DFT results

r2SCAN+SOC gives a neutral Sr-on-Sn antisite (site 2 of 3) in Sr2MgGa3Sn4 (P-4m2) (30-atom cell) a density of states N(E) averaged over approximately E$_{F}$ ± 0.4 eV of 0.332 states/eV per atom.

HSE06 gives neutral S$_{\mathrm{Pd}}$ in LaPd$_{3}$S$_{4}$ (No. 223) (32-site supercell, all Δμ = 0 relative to the elemental phases) (remark: doubtful: it includes the strain energy of another functional's geometry) a formation energy E$_{f}$ of 2.46 eV.

PBEsol gives a (110) film of Ir5CoAl4 (about 8 Å thick, with Rh for the outermost Co) an average nearest-neighbor distance of 2.522 Å, a vertical distance between the top and bottom atoms of 6.685 Å and a separation between a replacement atom and the closest atom in the rest of the thin film of 2.614 Å.

HSE06+D3(BJ) gives a 2D slab of Bi$_{3}$S$_{4}$ (No. 166) (2 ML) a computed energy gap of 0.00 eV.

HSEsol gives a (001) slab of silver antimony disulfide (No. 13) (t$_{film}$ = 5.4 Å) an IP of 5.78 eV.

r²SCAN predicts that Y$_{\mathrm{Pt}}$ in Al$_{3}$Pt$_{2}$ (No. 164) (1 in every 12 substituted) has an a of 4.269 Å, a unit-cell parameter c of 5.284 Å, a mean dopant–neighbour distance over the 11 closest atoms of 2.995 Å and a change in average atomic volume of 4.636 %.

WC predicts that Ag$_{\mathrm{Ge}}$ (site 2 of 2) in Ge$_{3}$HfO$_{8}$ (No. 10) (1 in every 12 substituted) has a net magnetic moment of the simulation cell (spin only) of 1 Bohr magnetons and a maximum atom-resolved spin moment of 0.338 Bohr magnetons.

AM05 predicts that CuSSb (No. 62) has a computed E$_{gap}$ (HOMO-LUMO) of 0.032 eV.

WC gives a (010) slab of F$_{4}$MgMn (No. 15) (t$_{film}$ = 10.8 Å) a CBM depth below vacuum of 3.00 eV.

HSE06 predicts that a sheet of Hf3ZrS8 has an a of 7.278 Å and a vertical distance between the top and bottom atoms of 2.867 Å.

r²SCAN gives a neutral Co interstitial in Sc3CoIn2 (P4/mmm) (24-atom cell) a maximum displacement of a host atom from its unrelaxed position of 0.351 Å.

PBEsol gives Sn$_{\mathrm{In}}$ (next to 11 Ag and 1 In) in Ag$_{13}$In$_{3}$ (No. 38) (1 in every 6 substituted) a substitution energy E$_{sub}$ of 0.15 eV.